crystal; space group; system; theory; remark; substitution energy E_sub [eV]
MoSi2-type AlAu2; -; lithium-for-aluminum substitution (Li_Al), 1 in 9; rev-vdW-DF2; doubtful: it includes the strain energy of another functional's geometry; -0.54
LaRh6SbSi3; P-6m2, no. 187; aluminum-for-silicon substitution (Al_Si), 1 in 9; r2SCAN-L; doubtful: it includes the strain energy of another functional's geometry; -0.03
Cd3STe2; P1, no. 1; iodine-for-tellurium substitution (I_Te) (site 1 of 4), 1 in 8; r2SCAN; -; 0.56
NbWSi2C4; P3m1; B substituting for C (next to 1 Si and 3 W), 1 in 16; HSE06; -; 0.55